r2SCAN+rVV10 predicts that Bi1 Cl1 Te1 (Pnma) has a minimum optical vibrational frequency of 18 1/cm and a highest zone-centre phonon wavenumber with the longitudinal-optical (LO) correction of 206 1/cm.

r2SCAN+rVV10 predicts that Cd1 Te3 Y4 (Pm$\bar{3}$m) has a calculated density of 6.10 g/cm^3, an E$_{hull}$ (compound itself excluded from the hull) of 57 meV/atom, a cohesive energy E$_c$ of 4.50 eV atom⁻¹ and a total DOS at the Fermi energy of 0.51 per eV per atom.

DFT-r2SCAN predicts that Ag1 Lu2 Na1 O4 (P$\bar{3}$m1) has a formation energy of -2.76 eV atom⁻¹.

r2SCAN, Reuss's bound at 300 K gives lambda-NdBO$_3$ a Reuss bulk modulus K$_R$ at 300 K (r2SCAN) of 113.7 GPa.

r2SCAN+rVV10 predicts that Ag1 Te2 (P$\bar{3}$m1) has a free-carrier plasma frequency along the direction where it is highest of 7.79 eV and an average basal-plane plasma frequency ω$_{pl}$ of 6.48 eV.

DFT-r2SCAN gives Br1 H1 Pb1 Se1 (C2/m) a highest hole effective mass in any crystal direction of 2.84 m_0, an energy separation to the next band at the valence band maximum of 0.72 eV, a minimum CB to CB+1 separation ΔE$_{min}$ around the CBM of 0.65 eV, a smallest separation ΔE$_{min}$ to the next band for near-edge hole states of 0.52 eV and an average effective mass of the heavier carrier (r2SCAN) of 0.94 m_0.

DFT-HSE06 gives Ag1 Hf1 Rb1 Te3 (P2$_1$/m) a calculated E$_g$^dir of 0.77 eV.

DFT-r2SCAN gives Mo1 Na1 Nb1 O6 (R3) a volume of 12.8 Å³ per atom.